Simulation summary

With HSE06 on r2SCAN geometries, we obtain for an O atom (bonded to 1 In and 3 Zn at 1.97 to 2.15 Å) (the higher in coupling of 2 such) in amorphous InGaZnO4 (cooled at 270 K/ps) (defect-free, quenched sample 1) (remark: such values missed their lab check; a learned potential made the glass; the sign means little, as η is near 1) an electric quadrupole coupling constant C_Q of the O-17 nucleus of -2.03 MHz.